{"formula": "In2GaAlP2As2", "sg": "C2", "xc": "r2SCAN meta-GGA", "Hill shear modulus [GPa]": 40.11, "E_VRH [GPa]": 101.5, "energy relative to the composition-weighted average of Ga3AlP2As2 and In3AlP2As2 in their Fmm2 forms [meV atom⁻¹]": 3.238, "Poisson's ratio (Hill)": 0.265, "empirically predicted hardness HV [GPa]": 6.056, "isotropic aggregate VP [km/s]": 5.202}
{"formula": "Pb3SnSe4", "sg": "Cmmm", "case": "Au substitutional on Pb (site 1 of 2), 1 of 12 replaced", "xc": "DFT (PBEsol)", "length of lattice vector a [Å]": 8.531, "b [Å]": 12.04, "length of lattice vector c [Å]": 4.280, "average of the 6 shortest interatomic distances from the doping site [Å]": 2.923, "lattice volume change on a per-atom basis [%]": -1.502}
{"formula": "antiperovskite Co4N", "case": "Cl substitutional on N, 1 of 8 replaced", "xc": "r2SCAN meta-GGA", "N(E) within ~0.4 eV of EF [states/eV per atom]": 0.828, "electron spin polarization in an energy window around EF [%]": -78.99, "maximum site-projected spin moment [μB]": 2.093}
{"formula": "(001)-oriented Ba2NbO4 surface", "sg": "I4/mmm", "case": "19.8 Å thick film", "xc": "DFT (PBEsol)", "calculated band gap [eV]": 0.00}
{"formula": "Mn2Fe2Co3", "sg": "Imm2", "xc": "MACE-MPA-0 (machine-learned potential)", "Hill shear modulus [GPa]": 76.86, "E_VRH [GPa]": 188.6, "Poisson's ratio (Hill)": 0.227, "isotropic aggregate VP [km/s]": 5.044, "speed of sound (shear waves, polycrystal) [km/s]": 2.997, "Debye temperature from elastic constants [K]": 443.7}
{"formula": "(100)-oriented Sc2Ni6Si surface", "sg": "C2/m", "case": "8.3 Å thick film", "xc": "r2SCAN+rVV10", "work function Φ [eV]": 4.09}
{"formula": "Zr4CoNi", "sg": "Cmme", "xc": "SOGGA11", "N(E) within ~0.4 eV of EF [states/eV per atom]": 1.203}
{"formula": "(11-20)-oriented Au6CuSn12 surface", "sg": "R-3", "case": "12.1 Å thick film", "xc": "r2SCAN meta-GGA", "calculated band gap [eV]": 0.00}
{"formula": "MnSi2", "case": "(001)-oriented film, about 15 Å thick, with germanium in place of the outermost silicon", "xc": "HSEsol", "remark": "doubtful", "work function Φ [eV]": 4.68}
{"formula": "(100)-oriented V9W surface", "sg": "P21/m", "case": "14.0 Å thick film", "xc": "HSE06 hybrid DFT", "N(E) within ~0.2 eV of EF [states/eV per atom]": 0.921}
{"formula": "BaSr3Zr4O12", "sg": "Pm", "case": "neutral O vacancy (site 1 of 8), vs. pure elements, 40 atoms/cell", "xc": "DFT (PBEsol)", "formation energy [eV]": 6.72}
{"formula": "HfZrCS", "sg": "R3m", "case": "neutral Zr vacancy, 28-atom cell", "xc": "HISS+SOC", "N(E) within ~0.4 eV of EF [states/eV per atom]": 0.214}
{"formula": "PtCuAl6", "sg": "Pmmm", "case": "Zn substituting for Al (site 1 of 3), 1 in 24", "xc": "DFT (PBEsol)", "N(E) within ~0.4 eV of EF [states/eV per atom]": 0.375}
{"formula": "SrSnO2", "sg": "Pmmn", "xc": "DFT-LDA", "remark": "doubtful", "me* [m₀]": 0.77}
{"formula": "HgPH3", "sg": "P21/m", "case": "ultrathin sheet, 2 layers thick", "xc": "r2SCAN+rVV10", "fraction of incident light absorbed by the unsupported film at 589 nm [%]": 0.000, "fraction of incident light absorbed by the unsupported film at 193 nm [%]": 8.723}
{"formula": "SrMg6Al2", "sg": "P4/mmm", "xc": "r2SCAN meta-GGA", "length of lattice vector a [Å]": 4.617, "length of lattice vector c [Å]": 10.28}
{"formula": "LaNiRhSn2", "sg": "P4/nmm", "case": "neutral Rh-on-Ni antisite, 30-atom cell, from the pure elements", "xc": "HSE06 hybrid DFT", "remark": "doubtful: it includes the strain energy of another functional's geometry", "formation energy [eV]": -0.74}
{"formula": "Ga3P2As", "sg": "C2/m", "case": "neutral P vacancy (next to 1 As and 3 Ga), vs. pure elements, 36 atoms/cell", "xc": "DFT (PBEsol)", "formation energy [eV]": 2.19}
{"formula": "ScPtCu", "sg": "I4mm", "case": "(100) surface, 5.0 Å film", "xc": "HSE06 hybrid DFT", "remark": "doubtful: it includes the strain energy of another functional's geometry", "surface formation energy [J/m2]": 1.85}
{"formula": "CoSeBr", "sg": "C2/m", "case": "ultrathin sheet, 4 layers thick", "xc": "HSE06 hybrid DFT", "calculated minimum direct band gap [eV]": 2.059}
{"formula": "Ag2Al2SSe3", "sg": "C2", "case": "I substitutional on S, 1 of 4 replaced", "xc": "r2SCAN meta-GGA", "ΔE_sub [eV]": 2.76}
{"formula": "Pb6SnSe4Te3", "sg": "Cm", "case": "neutral Pb vacancy (site 1 of 6), calculated in a cell of 42 atoms", "xc": "r2SCAN+rVV10", "calculated width of the largest electronic gap close to EF [eV]": 0.533, "calculated occupied-unoccupied gap [eV]": 0.000}
{"formula": "Ag3CuAl2", "case": "(110)-oriented film, thickness ≈ 9 Å, indices referred to the ordered cell", "xc": "BEEF-vdW", "remark": "doubtful", "N(E) within ~0.2 eV of EF [states/eV per atom]": 0.316}
{"formula": "FeCo2Ni2", "sg": "R-3m", "xc": "r2SCAN meta-GGA", "heat of formation [eV per atom]": 0.00}